defect chalcopyrite CdIn2Se4 (I-4) was studied in PET-OMAD-S (machine-learned potential), where its C44 equals 23.17 GPa.

In3Ga9TeSe2S9 (P31m) was studied in PBE+D3(BJ), where its ρ equals 4.450 g/cm³, its ⟨dNN⟩ equals 2.435 Å, its cell length a equals 6.459 Å, its unit-cell parameter c equals 15.97 Å, its avg. distance from Se to its 3 NNs equals 2.445 Å and its avg. distance from Te to its 3 NNs equals 2.624 Å.

Within PBE+D3, a phosphorus substitutional on selenium (P_Se) (site 3 of 4) in GaIn3Se4 (P3m1) (substituted fraction x = 1/16) (remark: doubtful: the moment doesn't fit the electron count, so bands are partly filled on this k-mesh) is found to have a total spin magnetic moment of the cell of 0.549 μ_B and a maximum atom-resolved spin moment of 0.112 μ_B.

Within PBEsol, K2NbO6Ta (P4/mmm) is found to have a cell length a of 3.986 Å and a unit-cell parameter c of 7.973 Å.

Within LDA, CoFe (Cmme) is found to have a net magnetization of 2.05 μB per atom. In the lab, CoFe (CuZn type, Pm-3m) shows a saturation moment per atom of 2.35 μB (0 K, ordered state).

A titanium substitutional on indium (Ti_In) (site 4 of 4) in AlIn2Sb3 (Cm) (12.5% Ti doping) was studied in PBEsol, where its total spin magnetic moment of the cell equals 0.999 μ_B and its maximum atom-resolved spin moment equals 0.807 μ_B.

Within PBE, a neutral molybdenum vacancy (V_Mo) in MoNiP (P-62m) (27-site supercell) is found to have an electronic DOS in a window of about ±0.4 eV centered on the Fermi energy of 0.602 states/eV per atom.

GeNiPt5Si5 (Pm) was studied in LDA (remark: doubtful: it includes the strain energy of another functional's geometry), where its heat of formation equals -0.57 eV/atom.

Within PBEsol, BaO3Se(010) (P21/m) (t_film = 8.5 Å) is found to have an E_surf of 0.51 J m⁻².

Within PBEsol, W3Ag (Cmmm) is found to have an electronic DOS in a window of about ±0.2 eV centered on the Fermi energy of 0.605 states/eV per atom and an average band velocity magnitude at EF of 5.435 10⁵ m/s.

Within PBEsol, alpha-Ge2Mo(100) (t_film = 12.6 Å) is found to have an E_surf of 2.03 J m⁻².

Bi3SbTe6 (Cm) was studied in PBE+D3(BJ), where its mean atomic volume equals 33.1 Å3/atom.

Within PBEsol, Ge substituting for Al (site 2 of 3) in GaAlAs2 (P3m1) (8.33% Ge) (remark: doubtful: the moment doesn't fit the electron count, so bands are partly filled on this k-mesh) is found to have a total spin magnetic moment of the cell of 0.711 μ_B and a maximum atom-resolved spin moment of 0.069 μ_B.

Within PBE, C2GePb3(11-20) (P3m1) (t_film = 6.0 Å) is found to have an E_surf of -0.21 J m⁻².

Se substituting for Br in RbSn2AsBr2 (P-6m2) (1 in 8) was studied in LDA (remark: doubtful), where its total spin magnetic moment of the cell equals 0.000 μ_B and its maximum atom-resolved spin moment equals 0.000 μ_B.

A titanium substitutional on zirconium (Ti_Zr) in C15b Ni5Zr (substituted fraction x = 1/4) was studied in PBE, where its cell length a equals 6.673 Å, its average distance from the impurity site to the 16 nearest atoms equals 2.763 Å and its ΔV/V (per-atom volumes) equals -1.473 %.

A neutral tellurium vacancy (V_Te) (next to 3 Bi) in BiSbSnTe4 (R3m) (28-site supercell) was studied in rev-vdW-DF2, where its average outward movement of the atoms coordinating the defect site equals -0.142 Å and its largest atomic shift in the host crystal equals 0.167 Å.

Within r2SCAN, MnNi3Al2 (P4/mmm) is found to have an electronic DOS in a window of about ±0.4 eV centered on the Fermi energy of 0.481 states/eV per atom, a degree of spin polarisation around EF of -27.18 % and a maximum atom-resolved spin moment of 3.822 μ_B.

Within PBE, Ge2STe(11-20) (R3m) (t_film = 10.0 Å) is found to have a calculated lowest direct bandgap of 0.648 eV.

Within revPBE, a (001) slab of InN3Sc2 (parent-cubic {110} orientation, thickness of about 10 Å, with replacement of the outermost scandium by yttrium) is found to have a calculated lowest direct bandgap of 0.702 eV.

CoFe2Pd(110) (P4/mmm) (t_film = 7.6 Å) was studied in PET-OMat-S (machine-learned potential), where its E_surf equals 1.99 J m⁻².

Within PBE, LiPZn(110) (F-43m) (t_film = 10.2 Å) is found to have an E_vac − E_CBM of 2.96 eV.

HfO4Ti (Pmma) was studied in PBE, where its mean atomic volume equals 12.9 Å3/atom.

The (11-20) surface of In2CTe (R3m) (8.0 Å film) was studied in PBEsol, where its calculated band gap equals 0.62 eV.

CoHfIrSi2 (Cmme) was studied in SevenNet-0 (machine-learned potential), where its mean atomic volume equals 14.5 Å3/atom.

Al4TaTi(010) (Amm2) (t_film = 7.9 Å) was studied in r²SCAN+SOC (remark: doubtful: it includes the strain energy of another functional's geometry), where its E_surf equals 1.94 J m⁻².

CdSe2Zn(11-20) (R3m) (t_film = 4.2 Å) was studied in HSE06@PBE, where its E_vac − E_CBM equals 3.52 eV.

The (010) surface of Ta2O5 (Cmmm) (19.4 Å film) was studied in r²SCAN+rVV10, where its E_vac − E_CBM equals 4.49 eV. As measured, Ta2O5 (phase not stated) has an electron affinity of 3.3 eV.

Within rev-vdW-DF2, Zn substituting for Si (next to 6 Ni and 3 Pd) in PdNiSi (P31m) (1 in 9) (remark: doubtful: it includes the strain energy of another functional's geometry) is found to have an energy of substitution of 1.70 eV.

Within PBEsol, BaNiO6SrW (F-43m) is found to have a mean atomic volume of 12.5 Å3/atom.

Within PET-OMat-S (machine-learned potential), SSeZn2(11-20) (R3m) (t_film = 5.8 Å) is found to have an E_surf of 0.37 J m⁻².

A sulfur substitutional on phosphorus (S_P) (site 1 of 5) in Al5AsGaP5 (Cm) (20% S doping) was studied in MS2, where its calculated largest gap near EF equals 1.834 eV and its calculated E_LUMO − E_HOMO equals 0.000 eV.